crystal; space group; system; method; remark; result
coincidence interface of IrAl(110) with O-terminated α-quartz SiO2(0001); -; 10:6 supercell match, relative rotation 0°, with the strain (1.4% and -0.6%) applied to SiO₂; RPBE; "the same calculation in r2SCAN missed its lab check; an idealized interface; a lower structure may exist; the partner has distorted; the bare oxygen-rich face may have a lower form"; "adhesion energy 4.30 J/m2; W_sep, each face keeping its interfacial atoms 5.33 J/m2"
α-Al2O3; R-3c; As on Al's site, charge +1, spin 1/2, about C3 symmetry, nucleus: As with 6 O at 1.93 to 2.00 Å, part of the defect and with the most spin; HSE06 hybrid DFT; this charge is never the stable one; "quadrupole coupling constant e²qQ/h of ⁷⁵As 8.28 MHz; asymmetry of the EFG tensor 0.00; atomic spin population (Voronoi partitioning) 0.282 electrons; s-projected spin magnetization within the atom's PAW sphere 0.329 electrons; integrated p spin density inside the atomic PAW sphere -0.020 electrons; N_d↑ − N_d↓ in the atom's PAW sphere -0.005 electrons"
third transition state in the aqueous cleavage of the Si-O bond of Si(OH)2-O in the ring Si(OH)2O(SiH2O)2 (a cluster model of strained SiO2) by acid hydrolysis with H3O⁺; -; "3 further explicit waters, etchant at 1 mol/L, associative path; at this point: Si-O breaks and H transfer"; B3LYP-D4/C-PCM; -; "distance between the central Si and the leaving O 2.176 Å; unsigned wavenumber of the imaginary mode 116 cm^-1"
reaction C2H2* → 2 CH* on Al-terminated θ-CuAl2(001); -; -; optB88-vdW//rev-vdW-DF2; not checked against measurements; surface reaction energy ΔE, each adsorbate in its own cell -0.92 eV
c-BAs; -; nickel interstitial (Niᵢ), using elemental reference phases for the atomic chemical potentials; HSE06 hybrid DFT; "a lower state may be missing; a hybrid suits this metal reservoir poorly; not checked against measurements"; "formation energy with the Fermi level at midgap 2.40 eV; thermodynamically stable charge state at E_F = E_VBM + E_g/2 0.00 e; defect formation energy at the valence band maximum (q = +1) 2.12 eV; defect formation energy at the valence band maximum (q = 0) 2.40 eV"
the second intermediate in the aqueous cleavage of the Si-Si bond of Si(OH)-Si under the dimer of a nine-atom cage cut from Si(100) and capped with H (a cluster model of silicon) by HF; -; "3 further explicit waters, etchant at 1 mol/L, associative path; at this point: with the bond broken and a new group on the center"; ωB97M-V/SMD//B3LYP-D4; -; "IAO charge on the central Si atom 1.15 e; IAO atomic charge on the departing Si atom -0.29 e; Wiberg bond index (WBI) for the new Si-F bond 0.62"
InGaZnO4; P2/m; N on O's site next to a vacancy of In, Ga and Zn ordered in rows, charge 0, spin 1, on the In site with 6 O at a mean 2.19 Å and the O site with 1 Ga and 3 In at a mean 2.15 Å, about C1 symmetry, nucleus: In with 5 O at 2.10 to 2.24 Å and 1 N at 2.36 Å, 2.36 Å from the atom with the most spin; r2SCAN on HSE06 geometries; the isotropic part lacks core polarization; "A_iso(¹¹⁵In) 173 MHz; ¹¹⁵In anisotropic HF coupling A_aniso (A∥ = A_iso + 2A_aniso) 13.2 MHz"
regular germanium-germanium bond near the interface of GeO₂ on Ge(001); -; 1.1 Å into the Ge from interface 1, total charge 0, reaction: Ge-Ge + HF → Ge-F + H-Ge; r2SCAN + transition-state theory with a kT/h prefactor; "one path at one site in one model; more than one step, with one saddle converged; not checked against measurements"; "log10 of the zero-point-energy-corrected forward reaction frequency in Hz (s⁻¹) at 125 °C -16.4; log10 of the zero-point-energy-corrected forward reaction frequency in Hz (s⁻¹) at 400 °C -4.2; log10(k_rev/s⁻¹) with zero-point energy correction at 125 °C -1.5; log10(k_rev/s⁻¹) with zero-point energy correction at 400 °C 4.6"
bare Rh(111); -; "C atom (bonded to 3 C and Ru; C-C 1.43 to 1.49 Å, C-Ru 2.21 Å) of intact adsorbed Ru(EtCp)2, coverage 1.01 per nm²"; r2SCAN ΔSCF on r2SCAN+rVV10 geometries; "not checked against measurements; partly dissociated, with a bond stretched by over 18%"; "core-level C 1s binding-energy shift (relative to C bonded to 3 C and Ru in gaseous Ru(EtCp)2, after adding the adsorbate-free surface's work function) -0.12 eV; initial-state part of the C 1s shift (relative to C bonded to 3 C and Ru in gaseous Ru(EtCp)2, after adding the adsorbate-free surface's work function) 2.05 eV; final-state (screening) part of the C 1s shift (relative to C bonded to 3 C and Ru in gaseous Ru(EtCp)2, after adding the adsorbate-free surface's work function) -2.17 eV"
amorphous mixed oxide of indium, gallium and zinc in the atomic proportions 1:3:6; -; "O atom (bonded to 1 In, 1 Ga and 1 Zn; 2.72 Å from the defect) at interstitial H (charge -1; as H on metal; nearest metals Ga at 1.6 Å, Zn at 2.0 Å, Zn at 2.1 Å, Zn at 3.2 Å and Zn at 3.3 Å)"; r2SCAN meta-GGA; "such values missed their lab check; a learned potential made the glass; usually not the lowest form at this charge"; "¹⁷O quadrupolar coupling constant C_Q 3.93 MHz; asymmetry η_Q of the quadrupole coupling tensor 0.58"
amorphous In-Ga-Zn oxide (In:Ga:Zn = 2:2:1); -; O atom (bonded to 2 In and 1 Ga at 1.79 to 2.21 Å), defect-free, quenched sample 5; LAK on r2SCAN geometries; "such values missed their lab check; a learned potential made the glass"; ¹⁷O quadrupolar coupling constant C_Q 3.81 MHz
OH-terminated wurtzite ZnO(0001) with a bridging hydroxyl density of 5.6 nm⁻²; -; inhibitor layer of (dimethylamino)trimethylsilane (bound by SiMe3(NMe2) + H* → SiC3H9* + C2H7N), supercell area 1.44 nm², surface density 0.7 molecules per nm²; r2SCAN+rVV10; this layer may not form; "mean Si–O bond distance between adsorbate and surface 1.63 Å; mean fragment charge (Bader) for the largest adsorbed piece of a molecule 0.79 e; dipole moment change per cell with respect to the uninhibited surface (positive end outward = positive) -0.22 e Å"
Ru; P6₃/mmc; atomic hydrogen adsorbed on the (0001) surface, unreconstructed, with the A step (close-packed, with a square microfacet), on the vicinal (01-19) surface with terraces 10.5 Å wide on average, between A and B steps in turn, one H per 8.1 Å of step, with H at the step, in an fcc hollow, bonded to 1 Ru of the step's foot and 2 Ru of the terrace; GGA-PBEsol; converged only to about 0.04 eV; work function minus that of the bare surface -0.05 eV
(110) surface of silicon with every outermost atom terminated by a single hydrogen atom; -; etch step (*Si)(*SiH)2SiH + NH3(g) → (*Si)(*SiH)SiH(NH2) + *SiH2 (NH3 breaking the Si-Si chain bond), 1.25 nm² slab model; HSE06-D3(BJ)//r2SCAN+rVV10 with a ωB97M-V cluster correction; not checked against measurements; "adsorption energy E_ads before reaction (negative = exothermic) -0.17 eV; ΔE (separated reactants → product) 0.50 eV"
methylated amorphous SiO2 (a model of SiOCH), with 2.8 Si-CH3 and 1.4 OH per nm²; -; "reaction O-H* + Ru(acac)3 → O-Ru(acac)2* + Hacac (Ru(acac)3 = tris(acetylacetonato)ruthenium) at a full inhibitor layer of acetic acid (bound by AcOH + OH* → C2H3O2* + H2O; 0.7 per nm²), 1.45 nm² cell"; r2SCAN+rVV10; "one patch of a glass that a learned potential made; the slab may have a lower form"; "transition-state Bader charge of the reacting H atom 0.67 e; transition-state Bader charge of the reacting Ru atom 1.70 e"
the gas-phase ligand exchange WOF4 + Zn(C2H5)2 → WO(C2H5)F3 + Zn(C2H5)F; -; -; PBE0-D3(BJ)//ωB97X-D3(BJ) (ωB97X-V for some structures); not checked against measurements; H(TS) − H(separated reactants) at 298 K on the singlet (S = 0) surface 19.5 kJ mol⁻¹
SiCl₂I⁺ + Br + 2e⁻ channel in electron ionization of gaseous SiCl₂BrI; -; -; CCSD(T)//ωB97X-D3(BJ); not checked against measurements; reaction threshold energy from thermochemistry at 0 K 11.35 eV
borophosphosilicate glass with three B and two P to 14 Si (modelled as Si28B6P4O75); -; one Ar atom, at one cell's bottleneck, in a ring of 7 Si, 1 B and 8 O atoms, centred 1.64 Å from the nearest atom of the undisturbed glass, closest contact Ar to B 2.52 Å; r2SCAN+rVV10; the glass is a bond-switching model; "hop length 4.6 Å; max net atomic shift over the hop (glass atoms only) 1.3 Å; diffusion barrier of that individual hop from its less stable site, with coarser settings 0.13 eV; saddle-point energy of that single hop relative to its lower-energy endpoint (lower-precision settings) 1.32 eV"
TiN(111), with a full layer of O in the places of the next N, and H on one O in three; -; "tricarbonyl(trimethylenemethane)ruthenium adsorbed on a full inhibitor layer of trimethoxy(propyl)silane (bound by Si(nPr)(OMe)3 + H* → SiC5H13O2* + CH4O; 1.8 per nm²), 1.62 nm² cell"; r2SCAN+rVV10; -; "shortest carbon–hydrogen distance, from the molecule to an inhibitor 2.65 Å; vertical distance of the precursor's Ru above the undisturbed layer's highest heavy atom 0.6 Å; net Bader charge on the adsorbed molecule 0.00 e"
amorphous In-Ga-Zn oxide (In:Ga:Zn = 2:1:1); -; "Ga atom (bonded to 4 O; 2.61 Å from the defect) at interstitial H (charge +1; as a hydroxyl; nearest metals In at 2.6 Å, Ga at 2.6 Å, In at 2.7 Å, Ga at 2.8 Å and In at 2.8 Å)"; LAK on r2SCAN geometries; "such values missed their lab check; a learned potential made the glass; the sign means little, as η is near 1"; ⁷¹Ga quadrupole coupling C_Q (eQV_zz/h) -19.6 MHz
gas-phase DEA channel Se(SH) + e⁻ → Se⁻ + SH; -; -; PBE0-D3(BJ)//ωB97X-D3(BJ); not checked against measurements; reaction threshold energy from thermochemistry at 0 K 0.84 eV
w-AlN(0001) capacitor with SrO-terminated SrVO₃(001) electrodes under short-circuit boundary conditions; -; 8 cation planes thick, cubic perovskite SrVO3 strained to fit the film, single domain, at the interface that the polarization points toward; r2SCAN+rVV10; "not checked against measurements; an electrode reconstructed; an interface reacted"; "interface distance d from the film's terminal cations to the electrode's first atomic layer 2.43 Å; buckling of the interfacial electrode plane 1.01 Å; Bader charge summed over the near half of the electrode, per interface area -3.35 e/nm²; mean Bader charge q_Bader of the film's outermost N -2.41 e; maximum vertical offset Δz of the film's N from its outermost cations (positive toward the electrode) -0.21 Å"
P63mc ZnO containing 2.6×10²¹ cm⁻³ of Sb_Zn substitutional defects (6.25% of Zn sites); -; periodic array of neutral dopants, at the undoped r2SCAN lattice, site symmetry 1, no spin-orbit coupling; r2SCAN meta-GGA; "the same calculation in HSE06 missed its lab check; another form is close in energy, and other methods may prefer it"; "theoretical energy gap change of the dopant-free host with an equal number of excess electrons in a homogeneous neutralizing background -0.057 eV; blue shift of the absorption edge of the undoped host at the same electron concentration in jellium 1.958 eV; optical effective mass of the undoped host with the same number of electrons added in a jellium background 0.583 m₀; bare plasma energy of the jellium-doped host at the same electron density 2.50 eV"
clean Co(0001) surface; -; "O atom (in CO; bonded to C) of the adsorbed product of the step Ru(dmbd)(CO)3 → Ru(dmbd)(CO)2* + CO* (dmbd = 2,3-dimethylbutadiene), coverage 1.19 × 10¹⁴ cm⁻²"; r2SCAN on r2SCAN+rVV10 geometries; the product may have lower forms; "ground-state Bader charge of O -1.10 e; Bader atomic charge q(O) in the core-hole final state, hole charge counted -0.73 e; m_spin at the O site (ground state) -0.11 Bohr magnetons; O local magnetic moment (spin part, with core hole) -0.04 Bohr magnetons; change in adsorbate Bader electron population from the ground state to the core-hole state (overestimates electron transfer) 0.98"
thermal ALD of Ir on Ir(111) from Ir(EtCp)(CO)2, then O2; -; doses: 10 Pa for 2 s then 100 Pa for 10 s, with 5 s purges; a mean-field microkinetic model on RPBE//rev-vdW-DF2 (worse than guessing on published processes); "this model missed its lab check; the precursor already loosens a ligand as it lands; the model has no sink for the precursor's carbon, so any that stays limits growth; etching; that may be false, as this functional puts deposition too far uphill; etching may be this functional's error"; net areal density of Ir atoms added per cycle at 400 °C -49000 atoms/nm²
amorphous Ga-Zn oxide (Ga:Zn = 5:1); -; "O atom (bonded to 2 Ga and 2 Zn; 3.44 Å from the defect) at an O vacancy holding one H (charge -1; as H on metal; the missing O was bonded to 3 Ga; nearest metals Ga at 1.3 Å, Ga at 2.0 Å, Ga at 2.4 Å, Ga at 3.0 Å and Ga at 3.5 Å)"; r2SCAN meta-GGA; "not checked against measurements; a learned potential made the glass; metals trap two of the electrons, and in HSE06 such forms are almost never as stable as charge +1; without the cell's charged background, about 0.2 eV higher per unit of positive charge; with the core hole its sign may differ"; "initial-state ΔBE(O 1s) vs. the O mean in the defect-free film 0.02 eV; initial-state O 1s core-level binding energy shift relative to the same atom in the defect-free structure -0.45 eV"
gaseous AlMe3(NCMe); -; name: (acetonitrile)trimethylaluminium; binary-encounter-Bethe (BEB) theory on Hartree-Fock orbitals with an ωB97M-V threshold; not checked against measurements; "electron-impact ionisation rate coefficient for Maxwellian electrons at kT = 2 eV 7.5e-16 m³/s; electron-impact ionisation rate coefficient for Maxwellian electrons at kT = 3 eV 5.1e-15 m³/s; electron-impact ionisation rate coefficient for Maxwellian electrons at kT = 5 eV 2.9e-14 m³/s; electron-impact ionisation rate coefficient for Maxwellian electrons at kT = 10 eV 1.4e-13 m³/s"
IrAl; Pm-3m; cobalt at the iridium position (Co(Ir)); RPBE + defect scattering theory; "not checked against measurements; may not be converged with the cell's size; spin-orbit coupling would change it"; residual resistivity per atomic percent in the dilute limit 4.03 μΩ cm per at.%
an extra In atom in amorphous Si2N2O; -; mean over cells' lowest sites; HSE06 on r2SCAN geometries; "not checked against measurements; a learned potential made the glass; the guest binds to a flaw of the glass in some cells"; "(3+/2+) CTL above the VBM 0.26 eV; (2+/1+) CTL above the VBM 0.52 eV"
Ni-doped monoclinic ZrO₂ (P21/c) with Ni on 6.25% of cation sites and charge-compensating vacancies on 3.12% of O sites; -; fully relaxed Zr₃₀Ni₂O₆₂ supercell, one special quasi-random structure; r2SCAN meta-GGA; not checked against measurements; energy difference from the polar Pca2_1 phase, E − E(Pca2_1) -54.7 meV per formula unit
electron-attachment-induced cleavage of vapor-phase FeBr(CO)₂ into neutral Fe(CO)₂ and the atomic bromine anion; -; -; CCSD(T)//ωB97X-D3(BJ); "not checked against measurements; a ground state's spin is unsure; spin-contaminated"; reaction threshold energy from thermochemistry at 0 K 0.18 eV
an extra Mg atom in amorphous Al2O3; -; Fermi level at mid-gap; PBEsol on r2SCAN geometries; "not checked against measurements; a learned potential made the glass"; stable charge state q 2 e